compound, space group, system, functional, result
Cu2Ba2AsSbF2, No. 99, -1.2% biaxial strain in the (001) plane, DFT-PBEsol, mean atomic volume 21 Å³/atom
CH3SiNO, No. 62, -, HSE06+D3(BJ), "calculated direct gap E_g,dir 7.190 eV"
Ru-In compound RuIn3, No. 136, +3% biaxial strain in the (110) plane, PET-OMat-S+D3(BJ) (machine-learned potential), mean atomic volume 23 Å³/atom
Ta2VSnSe8 (tantalum vanadium tin selenide), No. 156, -, rev-vdW-DF2, mean atomic volume 23 Å³/atom